Within evGW0@PBEsol, AgCd2InS4 (I-42m) (at 1.5 GPa) is found to have a calculated direct band gap of 1.621 eV.
SiTe$_2$ (silicon ditelluride) (#72) was studied in DFT (LDA) (remark: doubtful: the gap is so narrow that the bands may be crossed or inverted), where its calculated direct band gap equals 0.175 eV.
ZnCd$_3$Te$_3$S (#25) (under uniaxial strain of +1% in the [001] direction) was studied in hybrid DFT (HSE06), where its calculated direct band gap equals 1.251 eV, its energy difference ΔE with respect to the unstrained lattice equals 0.285 meV atom⁻¹ and its uniaxial stress (tension positive) equals 0.299 GPa.
wurtzite BeO (P63mc) (+2% uniaxial strain along [1-100]) was studied in evGW0@r2SCAN, where its calculated direct band gap equals 11.02 eV. Measurements on unstrained BeO (bromellite, P63mc) find a band gap of 10.2 eV.
Within r2SCAN+D4, NaCdAsO4 (I-4) (on the lattice of NaZnAsO4) is found to have a calculated direct band gap of 3.433 eV.
Within evGW0@PBEsol, Cd$_2$InTlF$_4$Cl$_2$ (#107) (at 1 gigapascals) is found to have a calculated direct band gap of 4.477 eV.
Within hybrid DFT (HSE06), Sr$_3$GeO$_5$ (#215) is found to have a calculated direct band gap of 3.858 eV.
Within hybrid DFT (HSE06), CaO$_2$ (calcium peroxide) (#15) is found to have a calculated direct band gap of 5.209 eV.
Within evGW0@r2SCAN, Ca$_4$Sr$_2$TeSe$_5$ (#5) (shear strain of +1.12% between the [100] and [010] directions) is found to have a calculated direct band gap of 4.331 eV.
BaNiO3 (P6_3mc) (uniaxial strain ∥ [11-20]: +3%) was studied in optB88-vdW (remark: doubtful), where its calculated direct band gap equals 1.135 eV.
Within PBE0+SOC, CaHfO$_3$ (calcium hafnate) (#12) is found to have a calculated direct band gap of 5.996 eV.
Within hybrid DFT (HSE06), cubic boron arsenide (#216) is found to have a calculated direct band gap of 4.117 eV. In the lab, it shows a smallest direct gap of 4.12 eV (298 K, ellipsometry).
Within DFT-PBEsol, Na$_2$KCsTe$_2$ (#99) ((110)-plane biaxial strain: +2.4%) is found to have a calculated direct band gap of 1.829 eV.
Zr3SeS5 (R3) (+1% biaxial strain in the (0001) plane) was studied in DD-RSH-CAM, where its calculated direct band gap equals 2.348 eV.
AlCuBe$_2$Te$_4$ (#121) (at 4.5 gigapascals) was studied in DFT-PBEsol, where its calculated direct band gap equals 1.485 eV.
Within hybrid DFT (HSE06), SnGeO$_4$ (#119) is found to have a calculated direct band gap of 3.827 eV.